DFT results

Q: What does optB88-vdW//r2SCAN+rVV10 give for the reaction MoO2Cl2 → MoO2Cl* + Cl* at a full inhibitor layer of hexanethiol (bound by HexSH → C6H13* + S* + ½ H2; 2.6 per nm²), less one molecule per cell, on bare (110) face of molybdenum (1.54 nm² cell) (remark: not checked against measurements)?
A: The reaction energy (from the separated reactants to the adsorbed products) is -4.39 eV.

Task: estimate the r2SCAN+rVV10 result for the reaction O-H* + BCl3 → O-BCl2* + HCl on amorphous Al2O3 with 7.2 OH per 100 Å² of surface (1.11 nm² cell) (remark: not checked against measurements; one patch of a glass that a learned potential made; the slab has a lower form).
Answer: reaction energy (from the separated reactants to the separated products, with the surface annealed) -1.23 eV